Calculated properties

crystal & space group & case & theory & remark & result \\
\hline
Pb7SSe5Te & R3m & - & PBEsol & - & elastic constant C33 75.43 GPa; elastic constant C44 47.84 GPa; Poisson's ratio (Hill average) 0.263; longitudinal speed of sound in a polycrystal 3.346 km/s; transverse speed of sound in a polycrystal 1.896 km/s; elastic Debye temperature 205.2 K \\
SrPbCdO2Br2 & Cm & - & HSEsol & - & lowest optical phonon at the zone centre (negative if imaginary) 60.14 cm⁻¹ \\
NiNbTe & P3m1 & - & BEEF-vdW & - & elastic Debye temperature 234.6 K \\
SrAuZn & Imma & lattice fixed to that of SrRhZn & HSE06 & - & density of states within about 0.2 eV of the Fermi level 0.465 states/eV per atom \\
Ba4O3 & P-43m & +2.4% biaxial strain in the (111) plane & PBEsol & - & volume 31.3 Å³ per atom \\
Ag2CdSiSe4 & I-42m & - & r2SCAN & - & lowest optical phonon at the zone centre (negative if imaginary) 27.41 cm⁻¹; mean lattice thermal conductivity at 300 K 0.543 W/(m K); lattice thermal conductivity across the c axis at 300 K 0.587 W/(m K); lattice thermal conductivity along the c axis at 300 K 0.453 W/(m K); mean lattice thermal conductivity at 300 K with a single isotope of each element 0.545 W/(m K) \\
YGa4ScN6 & P3m1 & on the lattice of YGa4AlN6 & HSE06 & - & calculated smallest direct gap 3.378 eV \\
Ca4MgTe5 & Immm & (001) in-plane biaxial strain of -1% & PBEsol & without LO-TO splitting & highest zone-center phonon frequency 215 cm⁻¹ \\
MgZnCdO3 & P1 & - & PBEsol & without LO-TO splitting & highest zone-center phonon frequency 538 cm⁻¹ \\
Co3NiTe8 & R-3 & - & PBEsol & - & formation energy -0.24 eV per atom \\
ZrTaW2Si2 & Fmm2 & - & PBEsol & - & longitudinal speed of sound in a polycrystal 5.540 km/s; transverse speed of sound in a polycrystal 3.047 km/s; elastic Debye temperature 404.9 K \\
CaCd2In & Fm-3m & - & r2SCAN & - & formation energy -0.30 eV per atom \\